Calculated properties

Q: What does PBEsol give for TiO2 (structure type: anatase) ((001) film, -1% epitaxial strain, I41/amd phase, ideal anatase axes, a ≤ b) (remark: the same calculation in r2SCAN+rVV10 missed its lab check; r2SCAN+rVV10 missed a lab check of how strain shifts anatase's soft mode)?
A: The frequency of the a-polarised soft phonon is 243 cm-1, the soft-mode frequency along the b axis is 243 cm-1, the soft-mode wavenumber along c is 322 cm-1, the relative contribution of the soft mode to the lattice dielectric constant along a is 0.73, the Δε_soft/ε_ion along b is 0.73 and the relative weight of the soft mode in the phonon part of the permittivity (E ∥ c) is 1.

Q: What does LDA give for rutile TiO2 with 2 Sc for Ti and 1 O vacancy in 16 formula units (lowest arrangement found, stress-free, space group P1, the ideal rutile cell's axes a ≤ b) (remark: the same calculation in r2SCAN+rVV10 missed its lab check; the rutile cell can't hold a distortion that may lower it; the cell is polar, so this may be a frozen ferroelectric's response; undoped rutile TiO2 comes out much too soft)?
A: The frequency of the a-polarised soft phonon is 165 cm-1, the soft-mode frequency along the b axis is 197 cm-1, the soft-mode wavenumber along c is 39 cm-1, the relative contribution of the soft mode to the lattice dielectric constant along a is 0.10, the Δε_soft/ε_ion along b is 0.16 and the relative weight of the soft mode in the phonon part of the permittivity (E ∥ c) is 0.80.

Task: estimate the PBEsol result for anatase TiO2 with 1 Y for Ti and 1 Ta for Ti in 8 formula units (lowest arrangement found, stress-free, space group P1, the ideal anatase cell's axes a ≤ b) (remark: the same calculation in r2SCAN+rVV10 missed its lab check; the cell is polar, so this may be a frozen ferroelectric's response).
Answer: frequency of the a-polarised soft phonon 126 cm-1, soft-mode frequency along the b axis 130 cm-1, soft-mode wavenumber along c 264 cm-1, relative contribution of the soft mode to the lattice dielectric constant along a 0.20, Δε_soft/ε_ion along b 0.18 and relative weight of the soft mode in the phonon part of the permittivity (E ∥ c) 0.20

Task: estimate the LDA result for Ce-doped rutile TiO2 (1 Ce replacing Ti in 8 formula units) (stress-free, space group P1, the ideal rutile cell's axes a ≤ b) (remark: the same calculation in r2SCAN+rVV10 missed its lab check; functionals disagree on how polar it is; the cell is polar, so this may be a frozen ferroelectric's response; undoped rutile TiO2 comes out much too soft).
Answer: frequency of the a-polarised soft phonon 23 cm-1, soft-mode frequency along the b axis 32 cm-1, soft-mode wavenumber along c 32 cm-1, relative contribution of the soft mode to the lattice dielectric constant along a 0.14, Δε_soft/ε_ion along b 0.68 and relative weight of the soft mode in the phonon part of the permittivity (E ∥ c) 0.29

Q: What does PBEsol give for rutile-type TiO2 with 1 Ba and 2 Ta substituted on the Ti sublattice per 16-formula-unit cell (lowest-energy config. found, stress = 0, SG P1, ideal rutile axes, a ≤ b) (remark: the same calculation in r2SCAN+rVV10 missed its lab check; the rutile cell is partly reconstructed; the rutile cell can't hold a distortion that may lower it; the cell is polar, so this may be a frozen ferroelectric's response; undoped rutile TiO2 comes out much too soft)?
A: The frequency of the a-polarised soft phonon is 71 cm-1, the soft-mode frequency along the b axis is 42 cm-1, the soft-mode wavenumber along c is 60 cm-1, the relative contribution of the soft mode to the lattice dielectric constant along a is 0.16, the Δε_soft/ε_ion along b is 0.11 and the relative weight of the soft mode in the phonon part of the permittivity (E ∥ c) is 0.27.

Task: estimate the r2SCAN+rVV10 result for a rutile TiO2 supercell (8 formula units) containing 1 oxygen vacancy and 2 Sc substituting for Ti (min-energy config. found, (110) film, -2% biaxial strain, SG Imm2, ideal rutile axes, a ≤ b) (remark: this method missed its lab check; for one orientation of the dopants; r2SCAN+rVV10 missed a lab check of how strain shifts anatase's soft mode; undoped rutile TiO2 comes out much too soft).
Answer: frequency of the a-polarised soft phonon 275 cm-1, soft-mode frequency along the b axis 275 cm-1, soft-mode wavenumber along c 275 cm-1, relative contribution of the soft mode to the lattice dielectric constant along a 0.24, Δε_soft/ε_ion along b 0.24 and relative weight of the soft mode in the phonon part of the permittivity (E ∥ c) 0.19

Q: What does r2SCAN+rVV10 give for perovskite-phase SrHfO3 ((001) film, +2% biaxial epitaxial strain, Pnma, apc ≤ bpc) (remark: this method missed its lab check; r2SCAN+rVV10 missed a lab check of how strain shifts anatase's soft mode)?
A: The frequency of the a-polarised soft phonon is 112 cm-1, the soft-mode frequency along the b axis is 112 cm-1, the soft-mode wavenumber along c is 121 cm-1, the relative contribution of the soft mode to the lattice dielectric constant along a is 0.27, the Δε_soft/ε_ion along b is 0.27 and the relative weight of the soft mode in the phonon part of the permittivity (E ∥ c) is 0.32.

Task: estimate the r2SCAN+rVV10 result for rutile-structured TiO2 with 2 gallium substituted for titanium and 2 interstitially incorporated hydrogen per 8 formula units (lowest-energy config. found, stress = 0, SG P1, ideal rutile axes, a ≤ b) (remark: this method missed its lab check; undoped rutile TiO2 comes out much too soft).
Answer: frequency of the a-polarised soft phonon 98 cm-1, soft-mode frequency along the b axis 107 cm-1, soft-mode wavenumber along c 117 cm-1, relative contribution of the soft mode to the lattice dielectric constant along a 0.12, Δε_soft/ε_ion along b 0.30 and relative weight of the soft mode in the phonon part of the permittivity (E ∥ c) 0.23

Task: estimate the r2SCAN+rVV10 result for a (111) SrTiO3/BaZrO3 perovskite SL (3 and 1 cation planes in turn, stress-free, space group R3, pseudocubic axes a ≤ b ≤ c) (remark: this method missed its lab check; functionals disagree on how polar it is; the cell is polar, so this may be a frozen ferroelectric's response; omits the quantum motion that keeps real SrTiO3 non-polar).
Answer: frequency of the a-polarised soft phonon 32 cm-1, soft-mode frequency along the b axis 33 cm-1, soft-mode wavenumber along c 33 cm-1, relative contribution of the soft mode to the lattice dielectric constant along a 0.25, Δε_soft/ε_ion along b 0.13 and relative weight of the soft mode in the phonon part of the permittivity (E ∥ c) 0.15

Q: What does r2SCAN+rVV10 give for the Ruddlesden–Popper (RP) compound Ba3Zr2O7 (fully relaxed, space group I4/mmm, axes of the ideal Ruddlesden-Popper cell with a ≤ b) (remark: this method missed its lab check; functionals give different space groups)?
A: The frequency of the a-polarised soft phonon is 112 cm-1, the soft-mode frequency along the b axis is 112 cm-1, the soft-mode wavenumber along c is 145 cm-1, the relative contribution of the soft mode to the lattice dielectric constant along a is 0.30, the Δε_soft/ε_ion along b is 0.30 and the relative weight of the soft mode in the phonon part of the permittivity (E ∥ c) is 0.38.

Q: What does r2SCAN+rVV10 give for the 16-formula-unit anatase TiO2 cell containing 2 La_Ti and 1 oxygen vacancy (V_O) (minimum-energy configuration among those examined, symmetry P1, at zero applied stress, ideal anatase axes ordered a ≤ b) (remark: this method missed its lab check; the anatase cell is partly reconstructed; functionals give different space groups; the cell is polar, so this may be a frozen ferroelectric's response)?
A: The frequency of the a-polarised soft phonon is 239 cm-1, the soft-mode frequency along the b axis is 250 cm-1, the soft-mode wavenumber along c is 321 cm-1, the relative contribution of the soft mode to the lattice dielectric constant along a is 0.15, the Δε_soft/ε_ion along b is 0.13 and the relative weight of the soft mode in the phonon part of the permittivity (E ∥ c) is 0.10.

Q: What does PBEsol give for (La, Al) co-substituted perovskite SrTiO3 (1 La on Sr sites and 1 Al on Ti sites per 4 formula units) (lowest-energy configuration found, (110) film under 0% biaxial strain, space group P1, pseudocubic axes with a ≤ b) (remark: the same calculation in r2SCAN+rVV10 missed its lab check; for one orientation of the dopants; the cell is polar, so this may be a frozen ferroelectric's response; r2SCAN+rVV10 missed a lab check of how strain shifts anatase's soft mode; omits the quantum motion that keeps real SrTiO3 non-polar)?
A: The frequency of the a-polarised soft phonon is 90 cm-1, the soft-mode frequency along the b axis is 96 cm-1, the soft-mode wavenumber along c is 146 cm-1, the relative contribution of the soft mode to the lattice dielectric constant along a is 0.25, the Δε_soft/ε_ion along b is 0.62 and the relative weight of the soft mode in the phonon part of the permittivity (E ∥ c) is 0.14.

Q: What does LDA give for perovskite-phase SmScO3 (space group Pnma, zero stress, pseudocubic axes with a ≤ b ≤ c) (remark: the same calculation in r2SCAN+rVV10 missed its lab check)?
A: The frequency of the a-polarised soft phonon is 148 cm-1, the soft-mode frequency along the b axis is 174 cm-1, the soft-mode wavenumber along c is 174 cm-1, the relative contribution of the soft mode to the lattice dielectric constant along a is 0.55, the Δε_soft/ε_ion along b is 0.28 and the relative weight of the soft mode in the phonon part of the permittivity (E ∥ c) is 0.28.

Q: What does LDA give for B1 MgO ((111) film, +1% epitaxial strain, R-3m structure, pseudocubic cell with a ≤ b ≤ c) (remark: the same calculation in r2SCAN+rVV10 missed its lab check; r2SCAN+rVV10 missed a lab check of how strain shifts anatase's soft mode)?
A: The frequency of the a-polarised soft phonon is 397 cm-1, the soft-mode frequency along the b axis is 397 cm-1, the soft-mode wavenumber along c is 397 cm-1, the relative contribution of the soft mode to the lattice dielectric constant along a is 0.33, the Δε_soft/ε_ion along b is 0.33 and the relative weight of the soft mode in the phonon part of the permittivity (E ∥ c) is 0.33.

Task: estimate the LDA result for anatase TiO2 with 1 Ca for Ti and 2 F for O in 8 formula units (lowest arrangement found, stress-free, space group P-42m, the ideal anatase cell's axes a ≤ b) (remark: the same calculation in r2SCAN+rVV10 missed its lab check).
Answer: frequency of the a-polarised soft phonon 264 cm-1, soft-mode frequency along the b axis 264 cm-1, soft-mode wavenumber along c 259 cm-1, relative contribution of the soft mode to the lattice dielectric constant along a 0.33, Δε_soft/ε_ion along b 0.33 and relative weight of the soft mode in the phonon part of the permittivity (E ∥ c) 0.12

Q: What does r2SCAN+rVV10 give for perovskite SrHfO3:N,F (1 N_O + 1 F_O per 8 f.u.) (most favorable arrangement found, cell and ions relaxed, space group P1, referred to pseudo-cubic axes a ≤ b ≤ c) (remark: this method missed its lab check)?
A: The frequency of the a-polarised soft phonon is 201 cm-1, the soft-mode frequency along the b axis is 212 cm-1, the soft-mode wavenumber along c is 200 cm-1, the relative contribution of the soft mode to the lattice dielectric constant along a is 0.29, the Δε_soft/ε_ion along b is 0.12 and the relative weight of the soft mode in the phonon part of the permittivity (E ∥ c) is 0.12.